Computed values

MgZn2Te3 (space group P3m1), (11-20) surface, 6.7 Å film by r2SCAN+rVV10 → conduction band minimum below the vacuum level 3.49 eV
rhombohedral NaKF2 (space group R-3m, no. 166), (11-20)-oriented surface, 8.7 Å slab by PBEsol → VBM depth below vacuum 5.81 eV
orthorhombic AlVLi2O4 (space group Pmmn, no. 59), (100)-oriented surface, 10.1 Å slab by HSE06+D3(BJ) → VBM depth below vacuum 4.38 eV
orthorhombic MoWSe4 (space group Pmma, no. 51), sheet, 2 layers thick by optB88-vdW → VBM depth below vacuum 5.36 eV
trigonal Mo2W2S5Se3 (space group P3m1, no. 156), substitutional chlorine impurity at the sulfur site (site 4 of 5), 1/15 substitution by r2SCAN+rVV10 (remark: doubtful: it includes the strain energy of another functional's geometry) → substitution energy E_sub 1.53 eV
orthorhombic HgCdMgTe3 (space group Imm2, no. 44) by PET-OMAD-S (machine-learned potential) (remark: without LO-TO splitting) → ω_max(Γ) 252 1/cm
TaW, (100) film, about 8 Å thick, with Nb for the outermost Ta by LDA → density of states N(E) averaged over approximately E_F ± 0.2 eV 1.040 states/eV per atom
orthorhombic TiHfSi2 (space group Pmn21, no. 31) by PBEsol → density of states N(E) averaged over approximately E_F ± 0.2 eV 0.279 states/eV per atom
1T-PtSe2 (space group P-3m1, no. 164), sheet, 3 layers thick by MS2 → conduction band minimum below the vacuum level 4.74 eV
HfZrO4 (space group Pc), (010) surface, 15.1 Å film by LDA → VBM depth below vacuum 7.21 eV
In4P3Sb (space group P-43m), neutral H interstitial, 32-atom cell, from the pure elements by PBEsol → E_form 1.16 eV
orthorhombic W3GeSi5 (space group Fmm2, no. 42), substitutional indium impurity at the silicon site (next to 3 Ge, 2 Si and 5 W), 1/15 substitution by PBEsol → substitution energy E_sub 2.31 eV
monoclinic Ga4In2As3N3 (space group Cm, no. 8) by PBE → cell volume per atom 18.6 Å^3/atom
monoclinic Ge2BiSb3Te8 (space group Cm, no. 8), sheet, 1L by rev-vdW-DF2 → calculated direct band gap 0.577 eV
PtPd3Ni2Si3 (space group Amm2) by r²SCAN → density of states N(E) averaged over approximately E_F ± 0.4 eV 0.211 states/eV per atom
orthorhombic SnO (space group Pmn21, no. 31), sheet, 3 layers thick by PBE+D3(BJ) → mean NN distance 2.153 Å, vertical distance between the top and bottom atoms 14.22 Å, mean spacing of neighbouring layers 5.763 Å
monoclinic BiSbSeTe2 (space group C2/m, no. 12), sheet, 2 layers thick by PBE+D3(BJ) → calculated band gap E_g 0.44 eV
trigonal Al6Cu2Pt (space group P-3m1, no. 164), substitutional silicon impurity at the aluminum site (next to 1 Cu and 3 Pt), Si doping level: 16.7% by PBE → density of states N(E) averaged over approximately E_F ± 0.4 eV 0.286 states/eV per atom
monoclinic Hf3SSe5 (space group Cm, no. 8), sheet, 3 layers thick by PBE+D3(BJ) → VBM depth below vacuum 5.50 eV
trigonal SnCd2S3 (space group P-3m1, no. 164), neutral sulfur vacancy defect (next to 3 Cd and 3 Sn), 24-atom cell, chemical potentials of the pure elements by r²SCAN → E_form 2.48 eV
monoclinic SnGe3Se4 (space group P21/m, no. 11) by rev-vdW-DF2 → mean spacing of neighbouring layers 5.827 Å
orthorhombic CdSb2 (space group Pna21, no. 33), (100)-oriented surface, 22.7 Å slab by PBE+D3(BJ) → conduction band minimum below the vacuum level 3.54 eV
TaSi2 (space group I4/mmm), (001) surface, 16.3 Å film by PBE (remark: doubtful: it includes the strain energy of another functional's geometry) → surface energy γ 1.92 J m⁻²
CaCN2 (space group R-3m), neutral Ca vacancy, 32-atom cell by r2SCANh (remark: doubtful) → cell spin magnetic moment 0.500 μB, largest single-site spin moment (m_max) 0.044 μB